Computed values

Crystal & Symmetry & Method & Result \\
\hline
EuBi(BO3)2 & R-3 & GGA-PBEsol & PBEsol gap of the bands other than f, at the valence in the Hubbard-I limit 3.6 eV \\
Cs2RbLuCl6 & Fm-3m & HSE & computed least direct gap 6.35 eV \\
LiCo(SO₄)₂ & P-4, #81 & r2SCAN+U & volume 15 Å³/atom \\
CsTaS₃ & P6₃/mmc, #194 & HSE & density 4.69 g/cm³ \\